DFT results

Task: estimate the GFN1-xTB (tight binding) result for monoclinic Al5GaNP3As2 in Pm.
Answer: V/N 20.0 Å3/atom

Q: What does PBEsol+D3(BJ) give for tetragonal Ba5Sb2OS in P4/mmm?
A: The direction-averaged hole mass mh (harmonic mean) is 0.190 m_e.